Calculated properties

| Formula | Symmetry | Case | Theory | Remark | γ_surf [J/m²] |
|---|---|---|---|---|---|
| PbCdTe2 | R-3m, No. 166 | (11-20) face, 9.0 Å film | GGA-PBEsol | - | 0.29 |
| FePt2Ni | P4/mmm, No. 123 | (1 1 0) face, 7.7 Å film | DFT-LDA | doubtful: it includes the strain energy of another functional's geometry | 2.86 |
| TiAl | P-6m2, No. 187 | (11-20) face, 7.2 Å film | GGA-PBE | - | 1.51 |
| GaAl5 | C2/m, No. 12 | (1 0 0) face, 18.1 Å film | r²SCAN | doubtful: it includes the strain energy of another functional's geometry | 1.07 |